{"formula": "LuGeTe₃", "sg": "P3̄1m, No. 162", "xc": "r2SCAN+rVV10", "electric field gradient V_zz at Lu [×10²¹ V/m²]": -4.93, "EFG asymmetry parameter η at the Lu site": 0.00, "magnitude of the Lu quadrupole coupling constant [MHz]": 416, "highest ν_NQR(Lu) [MHz]": 89.1, "electric field gradient V_zz at Ge [×10²¹ V/m²]": -4.87, "EFG asymmetry parameter η at the Ge site": 0.00}
{"formula": "YSeF", "sg": "P6₃/mmc, No. 194", "xc": "r²SCAN", "electric field gradient V_zz at Se [×10²¹ V/m²]": 3.76, "EFG asymmetry parameter η at the Se site": 0.00}
{"formula": "C₇H₁₈N₂", "sg": "Cmc2₁, No. 36", "xc": "r2SCAN+rVV10", "electric field gradient V_zz at N [×10²¹ V/m²]": -8.86, "EFG asymmetry parameter η at the N site": 0.31, "magnitude of the N quadrupole coupling constant [MHz]": 4.38, "highest ν_NQR(N) [MHz]": 3.62}
{"formula": "Ba₃Pt₂ZrO₉", "sg": "P6₃/mmc, No. 194", "xc": "r²SCAN", "electric field gradient V_zz at Zr [×10²¹ V/m²]": 1.30, "EFG asymmetry parameter η at the Zr site": 0.00, "magnitude of the Zr quadrupole coupling constant [MHz]": 5.51, "highest ν_NQR(Zr) [MHz]": 1.65}
{"formula": "Mg₃Ir₂Cu", "sg": "Cmmm, No. 65", "xc": "r²SCAN", "electric field gradient V_zz at Cu [×10²¹ V/m²]": 5.04, "EFG asymmetry parameter η at the Cu site": 0.08, "magnitude of the Cu quadrupole coupling constant [MHz]": 26.8, "highest ν_NQR(Cu) [MHz]": 13.4}
{"formula": "CoNi₅", "sg": "Amm2, No. 38", "xc": "r²SCAN", "electric field gradient V_zz at Co [×10²¹ V/m²]": 1.11, "EFG asymmetry parameter η at the Co site": 0.75, "magnitude of the Co quadrupole coupling constant [MHz]": 11.3, "highest ν_NQR(Co) [MHz]": 2.28}
{"formula": "Ba₆Sn₂Ge", "sg": "P6̄2m, No. 189", "xc": "r²SCAN", "electric field gradient V_zz at Sn [×10²¹ V/m²]": 5.01, "EFG asymmetry parameter η at the Sn site": 0.00, "electric field gradient V_zz at Ge [×10²¹ V/m²]": -6.61, "EFG asymmetry parameter η at the Ge site": 0.00, "magnitude of the Ge quadrupole coupling constant [MHz]": 31.3, "highest ν_NQR(Ge) [MHz]": 5.22}
{"formula": "MgRu₂Zn", "sg": "P4mm, No. 99", "xc": "r²SCAN", "electric field gradient V_zz at Mg [×10²¹ V/m²]": 0.46, "EFG asymmetry parameter η at the Mg site": 0.00, "magnitude of the Mg quadrupole coupling constant [MHz]": 2.21, "highest ν_NQR(Mg) [MHz]": 0.662, "electric field gradient V_zz at Zn [×10²¹ V/m²]": 2.49, "EFG asymmetry parameter η at the Zn site": 0.00}